DFT results

With r2SCAN+rVV10, we obtain for a neutral As vacancy (site 3 of 3) in La2MnPt3As4 (P-4m2) (30-atom cell, from the pure elements) (remark: not the ground state; doubtful: it includes the strain energy of another functional's geometry) an E_f of 2.63 eV.

Calculations on a neutral hafnium vacancy defect (site 3 of 4) in ordered Hf₀.₇₅Ti₀.₂₅N (C2/m) (48-atom cell, from the pure elements) with r2SCAN+rVV10 (remark: doubtful: it includes the strain energy of another functional's geometry) yield an E_f of 2.44 eV.

With PET-MAD-S 1.6 (machine-learned potential), we obtain for a neutral tellurium vacancy defect (3-fold site) in Sn₂Te₃ (R-3m) (35-atom cell, Sn-rich) (remark: doubtful: it includes the strain energy of another functional's geometry) an E_f of 0.69 eV.

With PBEsol, we obtain for neutral magnesium on the tin site in SnAg₃Mg₄ (R-3m) (32-atom cell, from the pure elements) an E_f of 0.35 eV.

Calculations on neutral zinc on the magnesium site (4-fold site) in Sn₂ZnMg₃O₈ (Imm2) (28-atom cell, from the pure elements) with r2SCAN yield an E_f of 2.60 eV.

With r2SCAN, we obtain for a neutral Fe vacancy in BaFeCoP2 (I-4m2) (25-atom cell, from the pure elements) an E_f of 1.19 eV.

With HSE06, we obtain for a neutral lanthanum vacancy defect (site 1 of 3) in InLa₃O₃ (C2/m) (28-atom cell, from the pure elements) (remark: doubtful: it includes the strain energy of another functional's geometry) an E_f of 3.01 eV.

With r2SCAN, we obtain for neutral iron on the aluminum site in Al₂PdIr₂FeTi₂ (P-4m2) (32-atom cell, from the pure elements) an E_f of 1.73 eV.

With MACE-MPA-0 (machine-learned potential), we obtain for neutral indium on the gallium site in GaIn₆ (C2/m) (28-atom cell, In-rich) (remark: doubtful: it relaxed to a cell whose proportions differ from the given one's by over 8%) an E_f of 0.02 eV.

Calculations on a neutral aluminum vacancy defect (site 2 of 2) in Al₄Ga₂P₃Sb₃ (P-4m2) (24-atom cell, from the pure elements) with r2SCAN yield an E_f of 3.40 eV.

With r2SCAN+D3(BJ), we obtain for a neutral copper interstitial defect in I (P2/c) (32-atom cell, from the pure elements) (remark: doubtful: it includes the strain energy of another functional's geometry) an E_f of 0.73 eV.

With r2SCAN+SOC, we obtain for neutral magnesium on the scandium site in ScY₂MgC (P4/mmm) (40-atom cell, from the pure elements) (remark: doubtful: it includes the strain energy of another functional's geometry) an E_f of 0.90 eV.